DFT results

Compound  Theory  Remark  Cl-Si distance in the transition state (breaking bond) [Å]  Magnitude of the transition state's imaginary frequency (rigid slab) [cm-1]  Net Bader charge on the adsorbate in the transition state [e]  Zero-point correction to the forward barrier [eV]
SiCl$_4$* dissociation into SiCl$_3$* and Cl* on the Si-terminated C49-TiSi$_2$(021) surface (a < c < b)  rev-vdW-DF2  DFT didn't follow the whole path  2.14  99  -0.28  -0.02